First-principles data

r2SCAN predicts that a Va_Si-P_C pair in 4H-SiC (space group P6_3mc, No. 186) (4H, q = -3, Si site with 4 C at 1.88–1.89 Å and C site with 4 Si at 1.89 Å) (remark: such values missed their lab check) has an initial-state contribution to the C 1s XPS binding-energy shift from the pristine crystal, averaged over 3 atoms 2.4 Å from the defect centre of -2.71 eV.